DFT results

amorphous oxide with a metal composition of In:Ga:Zn = 5:1:6, Zn atom (bonded to 4 O; 3.84 Å from the defect) at two interstitial H from a split H2 (charge 0; as one H on metal and a hydroxyl; the metals nearest to either H are Zn at 1.7 Å, Zn at 1.8 Å, In at 2.7 Å, Zn at 2.7 Å and Zn at 2.7 Å) by r2SCAN meta-GGA (remark: not checked against measurements; a learned potential made the glass; with the core hole its sign may differ) => initial-state Zn 1s core-level binding energy shift relative to the Zn average in the defect-free film -0.01 eV, initial-state contribution to the Zn 1s binding energy shift, referenced to the same atom with no defect present 0.14 eV